A Cd(Na) center in rubidium sodium sulfide RbNaS [P4/nmm] (1 in every 8 substituted) was studied in OFR2, where its ΔE_sub equals 2.0 eV.
Within TM, Hf substituting for Sc in NiAs-type ScTe [P63/mmc] (1 in 24) is found to have a N(E) within ~0.4 eV of EF of 0.787 states/eV per atom.
A V(Mg) (q = 0) center in ordered K0.5Na0.5MgP [P4mm] (24-atom simulation cell, with respect to the elemental phases) was studied in MACE-MPA-0+D3(BJ) (machine-learned potential), where its defect formation enthalpy ΔHf equals 3.0 eV.
The (11-20) face of HgGeS [P3m1] (10.7 Å thick) was studied in r²SCAN+SOC, where its E_vac − E_VBM equals 5.4 eV.